Relaxed structures from a DFT study of SiMe3(NMe2) adsorbed on InP(100)-(2×2), ending in P dimers with one H each

They can include metastable forms and reference structures, such as a clean host or a free molecule. Learned potentials proposed many of the starting structures, and made any amorphous part.

A slab (C5H23In32NP40Si), relaxed in r2SCAN+rVV10 with the first 36 atoms held:
102
Lattice="11.7716 0 0 0 11.7716 0 0 0 35" pbc="T T F"
H 9.888 3.954 5
H 4.827 4.875 5
H 4.002 9.84 5
H 10.713 10.761 5
P 0.841 0.858 5.992
P 7.988 2.084 5.992
P 6.727 6.744 5.992
P 2.102 7.97 5.992
P 9.548 3.659 6.342
P 5.167 5.169 6.342
P 3.662 9.545 6.342
P 11.052 11.055 6.342
In 8.865 0.208 7.516
In 11.735 2.735 7.516
In 6.096 2.969 7.502
In 8.619 5.86 7.502
In 2.979 6.093 7.516
In 5.849 8.621 7.516
In 0.21 8.854 7.502
In 2.733 11.746 7.502
P 4.414 1.472 8.81
P 10.3 7.357 8.81
P 1.472 4.414 8.851
P 7.357 10.3 8.851
P 7.357 4.414 9.139
P 1.472 10.3 9.139
P 10.3 1.472 9.177
P 4.414 7.357 9.177
In 0 0 10.48
In 5.886 0 10.48
In 2.943 2.943 10.48
In 8.829 2.943 10.48
In 0 5.886 10.48
In 5.886 5.886 10.48
In 2.943 8.829 10.48
In 8.829 8.829 10.48
P 4.472 4.343 11.942
P 10.244 4.487 11.948
P 10.356 10.226 11.944
P 4.361 10.37 11.947
P 1.542 1.417 11.957
P 7.287 1.526 11.957
P 7.428 7.304 11.959
P 1.399 7.413 11.957
In 0.006 2.964 13.247
In 2.94 5.866 13.239
In 5.895 8.85 13.249
In 8.822 11.747 13.242
In 2.97 0.007 13.591
In 5.865 2.943 13.59
In 8.852 5.893 13.597
In 11.738 8.817 13.594
P 10.296 1.469 14.608
P 4.416 7.354 14.613
P 1.479 4.416 14.651
P 7.363 10.299 14.664
P 7.356 4.417 15.141
P 1.466 10.298 15.126
P 4.42 1.477 15.175
P 10.295 7.356 15.195
In 11.703 0.252 16.329
In 8.91 2.699 16.343
In 5.813 6.139 16.349
In 2.999 8.573 16.325
In 2.692 3.007 16.368
In 0.246 5.8 16.373
In 8.572 8.897 16.392
In 6.146 11.721 16.369
P 11.055 3.648 17.52
P 3.661 5.172 17.531
P 5.133 9.574 17.505
P 9.556 11.061 17.534
P 8.001 0.859 17.892
P 0.84 2.084 17.876
P 2.102 6.739 17.884
P 6.679 8.009 17.887
H 8.353 5.108 18.342
H 4.782 9.889 18.84
H 10.714 3.994 18.867
H 4.003 4.858 18.869
H 9.906 10.749 18.87
H 10.5 7.061 19.039
C 7.986 4.935 19.36
H 7.011 5.422 19.444
H 7.839 3.858 19.48
H 9.104 7.922 19.704
C 9.919 7.235 19.951
H 0.757 4.154 20.535
Si 9.189 5.647 20.612
H 0.305 5.857 20.611
H 10.571 7.734 20.671
H 10.818 2.428 20.771
N 10.481 4.504 20.823
C 0.095 4.875 21.034
H 9.151 2.898 21.112
C 10.194 3.162 21.296
H 7.453 6.69 22.043
H 0.366 4.889 22.099
C 8.265 5.977 22.204
H 10.386 3.055 22.373
H 7.824 5.061 22.604
H 8.926 6.389 22.971

A slab (C5H23In32NP40Si), relaxed in r2SCAN+rVV10 with the first 36 atoms held:
102
Lattice="11.7716 0 0 0 11.7716 0 0 0 35" pbc="T T F"
H 9.888 3.954 5
H 4.827 4.875 5
H 4.002 9.84 5
H 10.713 10.761 5
P 0.841 0.858 5.992
P 7.988 2.084 5.992
P 6.727 6.744 5.992
P 2.102 7.97 5.992
P 9.548 3.659 6.342
P 5.167 5.169 6.342
P 3.662 9.545 6.342
P 11.052 11.055 6.342
In 8.865 0.208 7.516
In 11.735 2.735 7.516
In 6.096 2.969 7.502
In 8.619 5.86 7.502
In 2.979 6.093 7.516
In 5.849 8.621 7.516
In 0.21 8.854 7.502
In 2.733 11.746 7.502
P 4.414 1.472 8.81
P 10.3 7.357 8.81
P 1.472 4.414 8.851
P 7.357 10.3 8.851
P 7.357 4.414 9.139
P 1.472 10.3 9.139
P 10.3 1.472 9.177
P 4.414 7.357 9.177
In 0 0 10.48
In 5.886 0 10.48
In 2.943 2.943 10.48
In 8.829 2.943 10.48
In 0 5.886 10.48
In 5.886 5.886 10.48
In 2.943 8.829 10.48
In 8.829 8.829 10.48
P 4.472 4.343 11.943
P 10.243 4.488 11.948
P 10.356 10.227 11.944
P 4.361 10.371 11.947
P 1.542 1.418 11.957
P 7.287 1.526 11.957
P 7.428 7.304 11.958
P 1.399 7.413 11.957
In 0.006 2.964 13.247
In 2.941 5.867 13.239
In 5.896 8.852 13.249
In 8.823 11.749 13.242
In 2.971 0.008 13.591
In 5.865 2.944 13.591
In 8.853 5.894 13.598
In 11.738 8.818 13.594
P 10.295 1.472 14.609
P 4.418 7.355 14.612
P 1.48 4.416 14.651
P 7.363 10.301 14.664
P 7.357 4.418 15.143
P 1.466 10.3 15.126
P 4.42 1.478 15.176
P 10.296 7.357 15.194
In 11.704 0.253 16.33
In 8.911 2.702 16.346
In 3 8.576 16.323
In 2.693 3.008 16.369
In 0.247 5.801 16.372
In 5.814 6.141 16.35
In 8.573 8.899 16.392
In 6.147 11.723 16.369
P 11.056 3.65 17.523
P 3.662 5.174 17.531
P 5.133 9.576 17.504
P 9.556 11.063 17.534
P 8.001 0.861 17.893
P 0.841 2.086 17.878
P 2.104 6.742 17.881
P 6.681 8.012 17.888
H 8.355 5.116 18.373
H 4.781 9.891 18.839
H 10.722 4 18.871
H 4.003 4.861 18.869
H 9.907 10.752 18.87
H 10.54 7.063 18.953
C 8.011 4.978 19.404
H 7.041 5.474 19.495
H 7.861 3.905 19.56
H 9.175 7.963 19.629
C 9.986 7.272 19.875
H 0.795 4.177 20.515
H 0.367 5.887 20.549
Si 9.25 5.718 20.605
H 10.664 7.783 20.561
H 10.836 2.481 20.831
N 10.529 4.562 20.827
C 0.152 4.921 21.004
H 9.182 2.986 21.192
C 10.233 3.24 21.346
H 7.565 6.845 22.032
H 0.441 4.962 22.064
C 8.369 6.125 22.204
H 10.445 3.162 22.422
H 7.923 5.234 22.652
H 9.055 6.556 22.937

A slab (C5H23In32NP40Si), relaxed in r2SCAN+rVV10 with the first 36 atoms held:
102
Lattice="11.7716 0 0 0 11.7716 0 0 0 35" pbc="T T F"
H 9.888 3.954 5
H 4.827 4.875 5
H 4.002 9.84 5
H 10.713 10.761 5
P 0.841 0.858 5.992
P 7.988 2.084 5.992
P 6.727 6.744 5.992
P 2.102 7.97 5.992
P 9.548 3.659 6.342
P 5.167 5.169 6.342
P 3.662 9.545 6.342
P 11.052 11.055 6.342
In 8.865 0.208 7.516
In 11.735 2.735 7.516
In 6.096 2.969 7.502
In 8.619 5.86 7.502
In 2.979 6.093 7.516
In 5.849 8.621 7.516
In 0.21 8.854 7.502
In 2.733 11.746 7.502
P 4.414 1.472 8.81
P 10.3 7.357 8.81
P 1.472 4.414 8.851
P 7.357 10.3 8.851
P 7.357 4.414 9.139
P 1.472 10.3 9.139
P 10.3 1.472 9.177
P 4.414 7.357 9.177
In 0 0 10.48
In 5.886 0 10.48
In 2.943 2.943 10.48
In 8.829 2.943 10.48
In 0 5.886 10.48
In 5.886 5.886 10.48
In 2.943 8.829 10.48
In 8.829 8.829 10.48
P 4.471 4.343 11.943
P 10.244 4.487 11.948
P 10.356 10.226 11.944
P 4.361 10.37 11.947
P 1.542 1.417 11.957
P 7.287 1.525 11.957
P 7.428 7.304 11.959
P 1.399 7.413 11.957
In 0.006 2.963 13.247
In 2.938 5.866 13.239
In 5.893 8.849 13.25
In 8.821 11.746 13.241
In 2.969 0.006 13.592
In 5.863 2.942 13.589
In 8.851 5.893 13.597
In 11.737 8.816 13.595
P 10.295 1.467 14.606
P 4.414 7.353 14.614
P 1.476 4.416 14.653
P 7.362 10.298 14.664
P 7.355 4.416 15.139
P 1.465 10.297 15.128
P 4.418 1.476 15.176
P 10.294 7.355 15.196
In 11.702 0.25 16.33
In 8.909 2.697 16.339
In 5.811 6.137 16.348
In 2.998 8.571 16.328
In 2.69 3.006 16.368
In 0.244 5.8 16.377
In 8.571 8.896 16.392
In 6.144 11.72 16.368
P 11.051 3.647 17.52
P 3.66 5.17 17.532
P 5.132 9.572 17.506
P 9.554 11.06 17.534
P 7.999 0.858 17.89
P 0.837 2.084 17.877
P 2.101 6.737 17.887
P 6.679 8.006 17.887
H 8.313 5.071 18.337
H 4.783 9.888 18.841
H 10.698 3.981 18.868
H 4.004 4.855 18.869
H 9.903 10.749 18.871
H 10.46 7.001 19.11
C 7.925 4.888 19.346
H 7.759 3.811 19.446
H 6.956 5.389 19.421
H 9.052 7.855 19.758
C 9.859 7.162 20.012
H 0.685 4.066 20.607
Si 9.115 5.564 20.63
H 10.747 2.339 20.727
H 0.23 5.768 20.698
N 10.401 4.411 20.827
H 10.496 7.649 20.754
H 9.067 2.794 21.024
C 0.007 4.779 21.095
C 10.102 3.056 21.252
H 7.365 6.58 22.064
H 0.239 4.773 22.169
C 8.171 5.858 22.217
H 10.258 2.918 22.332
H 7.718 4.934 22.585
H 8.822 6.243 23.005

A slab (C5H23In32NP40Si), relaxed in r2SCAN+rVV10 with the first 36 atoms held:
102
Lattice="11.7716 0 0 0 11.7716 0 0 0 35" pbc="T T F"
H 9.888 3.954 5
H 4.827 4.875 5
H 4.002 9.84 5
H 10.713 10.761 5
P 0.841 0.858 5.992
P 7.988 2.084 5.992
P 6.727 6.744 5.992
P 2.102 7.97 5.992
P 9.548 3.659 6.342
P 5.167 5.169 6.342
P 3.662 9.545 6.342
P 11.052 11.055 6.342
In 8.865 0.208 7.516
In 11.735 2.735 7.516
In 6.096 2.969 7.502
In 8.619 5.86 7.502
In 2.979 6.093 7.516
In 5.849 8.621 7.516
In 0.21 8.854 7.502
In 2.733 11.746 7.502
P 4.414 1.472 8.81
P 10.3 7.357 8.81
P 1.472 4.414 8.851
P 7.357 10.3 8.851
P 7.357 4.414 9.139
P 1.472 10.3 9.139
P 10.3 1.472 9.177
P 4.414 7.357 9.177
In 0 0 10.48
In 5.886 0 10.48
In 2.943 2.943 10.48
In 8.829 2.943 10.48
In 0 5.886 10.48
In 5.886 5.886 10.48
In 2.943 8.829 10.48
In 8.829 8.829 10.48
P 4.471 4.342 11.947
P 10.243 4.486 11.943
P 10.356 10.228 11.948
P 4.359 10.373 11.942
P 1.543 1.416 11.959
P 7.288 1.525 11.956
P 7.43 7.302 11.959
P 1.4 7.412 11.956
In 0.004 2.963 13.241
In 2.936 5.866 13.244
In 5.896 8.855 13.241
In 8.82 11.749 13.247
In 2.974 0.006 13.593
In 5.861 2.933 13.593
In 8.857 5.888 13.595
In 11.746 8.82 13.595
P 10.299 1.473 14.612
P 4.414 7.366 14.603
P 1.464 4.417 14.652
P 7.353 10.304 14.664
P 7.36 4.409 15.137
P 1.478 10.296 15.134
P 4.418 1.469 15.185
P 10.303 7.351 15.186
In 11.713 0.253 16.327
In 8.902 2.689 16.345
In 5.805 6.129 16.323
In 3.013 8.568 16.343
In 2.693 3.019 16.364
In 0.263 5.82 16.384
In 8.572 8.885 16.368
In 6.137 11.705 16.391
P 11.052 3.654 17.53
P 3.681 5.161 17.51
P 5.163 9.538 17.532
P 9.573 11.038 17.512
P 8.022 0.831 17.889
P 0.84 2.088 17.88
P 2.128 6.723 17.897
P 6.716 7.965 17.88
H 4.302 1.925 18.598
H 4.093 4.806 18.832
H 9.922 10.723 18.848
H 10.71 3.962 18.87
H 4.822 9.847 18.87
H 6.758 4.797 19.035
H 6.548 3.035 19.084
H 5.403 0.934 19.565
C 4.448 1.468 19.581
H 3.651 0.733 19.724
C 6.579 3.937 19.697
H 2.254 3.89 20.379
H 7.452 3.857 20.363
N 5.334 4.116 20.415
H 5.476 6.21 20.488
Si 4.391 2.751 20.945
C 2.644 3.34 21.239
C 5.315 5.361 21.164
H 1.986 2.483 21.402
H 4.35 5.5 21.652
H 6.1 5.4 21.934
H 2.566 3.983 22.118
H 6.088 1.628 22.371
C 5.064 1.982 22.514
H 4.46 1.127 22.83
H 5.071 2.7 23.338
